Calculations on a defect pair of lithium replacing aluminum and oxygen replacing nitrogen in 2H-AlN (charge +1, spin 1, about Cs symmetry, nucleus: Al with 4 N at 1.87 to 1.92 Å, 1.92 Å from the atom with the most spin, mean of 2 alike) with DD-PBE0 on HSE06 geometries (remark: the isotropic part lacks core polarization) yield an isotropic ²⁷Al HFCC of -11.8 MHz and an axial part b of the aluminum-27 hyperfine interaction (A∥ = A_iso + 2b) of 0.98 MHz.
Calculations on an O atom (bonded to 1 In, 1 Ga and 1 Zn; 3.48 Å from the defect) at interstitial H (charge +1; as a hydroxyl; nearest metals In at 2.7 Å, In at 2.8 Å, Zn at 2.9 Å, Zn at 2.9 Å and Ga at 3.1 Å) in In-Ga-Zn oxide (amorphous, 1:1:2 metal atomic ratio) with r²SCAN (remark: not checked against measurements; a learned potential made the glass; without the cell's charged background, about 0.2 eV higher per unit of positive charge; with the core hole its sign may differ) yield an initial-state chemical shift of the O 1s binding energy from its mean in the defect-free film of -0.07 eV and an O 1s binding energy shift without final-state effects, relative to the same atom in the absence of the defect of -0.27 eV.
Calculations on diffusion of the Si self-interstitial along the coincidence interface of tetragonal MoSi2(110) with Si-terminated 3C-SiC(111) (commensurate 4:9 interface supercell, rotated 0.1°, SiC strained -2%/-2.3%) with PBEsol (remark: the same calculation in r2SCAN missed its lab check; an idealized interface) yield an E_segr vs the same defect in bulk MoSi2 (<0 = bound) of -2.57 eV.
Calculations on one impact of a neutral 25 eV Ar atom on clean monoclinic HfO2(-111) surface (angle of incidence 30° (normal = 0°), 1.97 Å from O 1.0 Å below the top and 0.48 Å from Hf 1.5 Å below the top, 0 K, depth below the topmost host atom, negative for positions above it) with r2SCAN molecular dynamics (remark: one trajectory, not a mean) yield a kinetic energy of the impinging particle at a simulation time of 37.4 fs of 4.97 eV, a kinetic energy of the impinging particle at a simulation time of 41.6 fs of 6.65 eV, a kinetic energy of the impinging particle at a simulation time of 59.2 fs of 13.35 eV, a kinetic energy of the impinging particle at a simulation time of 67.3 fs of 13.39 eV, a kinetic energy of the impinging particle at a simulation time of 75.4 fs of 13.36 eV and a kinetic energy of the impinging particle at a simulation time of 91.6 fs of 13.34 eV.
With r2SCAN+rVV10 on r2SCAN geometries, we obtain for cleavage along the (100) plane of SiC [F-43m] (split across an interplanar gap of 1.09 Å, exposing silicon on one face and carbon on the opposite face) (remark: not checked against measurements) a critical stress σc for rigid cleavage, estimated at the r²SCAN peak-stress opening of 90.9 GPa.
Calculations on an adsorbed titanium atom on freestanding single-layer WSe2 (2H phase) under a biaxial tensile strain of 4% with HSE06 (remark: depends on the cell's size; the same atoms are lower as another defect; not checked against measurements) yield a binding energy of the free neutral atom to the sheet (positive if bound) of 1.50 eV.
Calculations on a primary N recoil in GaN [P6_3mc] (wurtzite, PKA bonded to 4 Ga, 192-atom supercell at 0 K, recoil direction [0.45 -1 0.55 0.56], 32° from the direction to a bonded neighbor, impact parameter 1.0 Å with the Ga atom 1.6 Å ahead, single trajectory at a PKA energy of 15.7 eV) with PBEsol on r2SCAN geometries (remark: not checked against measurements) yield a trajectory maximum of E_pot − E_pot(perfect crystal) of 12.72 eV.
With PBEsol, we obtain for Cu_Si at the CSL interface between B20-type CoSi(001) and WC-type TaN(0001) with Ta termination of the TaN (1 solute per 1.54 nm², 8:21 surface unit cell match, twist angle 0°, TaN strain -0.5% and -1.5%) (remark: not checked against measurements; an idealized interface, with no sites tried inside the TaN; the interface was relaxed in a higher electronic state) a solute segregation energy to the energetically preferred site from a substitutional site in bulk CoSi (negative if bound) of -0.83 eV.
With RPBE//rev-vdW-DF2, we obtain for the dissociation of adsorbed SiH4 to adsorbed SiH3 and H on Mo(110) with 1.7 preadsorbed acetylacetonate ligands per nm² (1.75 nm² cell, acac: acetylacetonate) (remark: not checked against measurements; the layer rearranges into a higher form than its reference, and a lower one may exist; an adsorbed state may be short-lived; it may split as it lands; the search may have missed a lower arrangement of the layer) a ΔEr (each adsorbed species calculated separately) of -0.70 eV.
With RPBE on r2SCAN geometries, we obtain for Pd_Zr in a-ZrB2 (average over sites) (remark: not checked against measurements; a learned potential made the glass; some hops end in hardly any well; sites were chosen for an easy hop of the host's atom) a barrier to jump into a neighbouring Zr vacancy of 0.71 eV.
With r2SCAN+rVV10, we obtain for the reaction Zn(OH)2* → Zn vacancy + Zn(OH)2(g) at a top Zn atom (originally bonded to 4 Cl) on δ-ZnCl2(100) (1.82 nm² cell) (remark: not checked against measurements; a state may be metastable) a desorption energy of the etching product of 3.67 eV.
With r2SCAN+rVV10 with HSE06 band edges, we obtain for molybdenum in an interstitial position in Ge4SeS3 [P-1] (chemically ordered alloy) (remark: a lower state may be missing; less sure for a partly filled d or f shell; a charge may not be stable; an unsure finite-size correction) a (4+/3+) level relative to the valence band maximum of 0.11 eV and a (4+/3+) level's depth below the conduction band minimum of 1.50 eV.
With r2SCAN+rVV10, we obtain for a single W adatom on Ta(110) with Ga in a quarter of its top layer (remark: not checked against measurements; the added element's arrangement is assumed) an adatom migration barrier for hopping in the most favorable direction of 1.548 eV and a surface exchange barrier of 1.114 eV.
Calculations on a near-interface Si-O bond (regular, non-defective) in the SiO2/Si0.75Ge0.25(001) stack, Si0.75Ge0.25 strained to Si (0.6 Å into the Si0.75Ge0.25 from interface 1, total charge 0, reaction: Si-O + HF → Si-F + H-O) with r2SCAN + harmonic transition-state theory (remark: one path at one site in one model; only H's modes are counted, with one too many at the saddle; no tunnelling; not checked against measurements) yield a kH/kD for the forward reaction at 125 °C of 1.5, a kH/kD for the forward reaction at 400 °C of 1.3, a kinetic isotope effect on the reverse rate constant, kH/kD, at 125 °C of 1.8 and a kinetic isotope effect on the reverse rate constant, kH/kD, at 400 °C of 1.4.
Calculations on an Y atom inserted into amorphous SiOCN containing 11% H (average of the lowest-energy sites of the cells) with r²SCAN (remark: not checked against measurements; the glass is a bond-switching model; charge or spin leaves the guest in some cells) yield a (1+/0) level relative to the valence band maximum of 3.37 eV.
With rev-vdW-DF2, we obtain for Al(Me-amd)(C2H5)2 adsorbed on Al-terminated Ni2Al3(10-11) (Me-amd: N,N'-dimethylacetamidinate) (remark: this method missed its lab check on binding energies) a harmonic free energy of adsorption at 10 Pa and 200 °C of -0.52 eV, a harmonic free energy of adsorption at 10 Pa and 300 °C of -0.15 eV and a harmonic free energy of adsorption at 10 Pa and 400 °C of 0.22 eV.